DFT results

## Cu2In2AuSb (space group R-3m)
DFT-PBEsol results
in-plane ρλ product: 11.32 10⁻¹⁶ Ω m²
ρ_0λ along c: 11.70 10⁻¹⁶ Ω m²
Poisson's ratio from the Hill-averaged bulk and shear moduli: 0.445
polycrystalline longitudinal sound velocity: 3.199 km s⁻¹
isotropic aggregate V_S: 1.010 km s⁻¹
Debye temperature from elastic wave velocities: 127.1 K